DFT results

Crystal	Case	Method	Remark	Polar displacement at the film centre normalised to bulk, projected on the bulk polarisation direction [%]	mid-film cation–anion polar displacement (in-plane magnitude) [Å]	Polar cation shift u$_⊥$ w.r.t. anions (film center, toward the + face) [Å]
freestanding (111)-oriented Hf$_{0.5}$Zr$_{0.5}$O$_2$ thin film 2 cation layers thick, cut from the ferroelectric orthorhombic Pca2_1 phase	polarization along c, alternating Hf and Zr planes, 1×2 supercell, 1 O²⁻ moved from the negative to the positive surface per 91 Å² cell	r²SCAN+rVV10	not checked against measurements; it may have no barrier to the lower form; only metastable	95	0.228	0.152
a free-standing (111) film of 5 cation layers cut from polar orthorhombic (Pca21) ZrO2	polar axis c, with 1 HCl taken up on each face per 46 Å² cell	r²SCAN+rVV10	not checked against measurements; it may have no barrier to the lower form; only metastable	70	0.203	0.064
freestanding (011)-oriented HfO$_2$ thin film 8 cation layers thick, cut from the ferroelectric orthorhombic Pca2_1 phase	polarization along c, HCl adsorbed on both sides, 3 per side per 37 Å² surface cell	r²SCAN+rVV10	not checked against measurements; it may have no barrier to the lower form; only metastable	51	0.150	0.055